{"formula": "NiRu3Si8", "sg": "Pm-3m", "xc": "PBE", "remark": "doubtful: it includes the strain energy of another functional's geometry", "energy of mixing from NiSi2 and RuSi2 in the Fm-3m structure [meV/atom]": -37.92}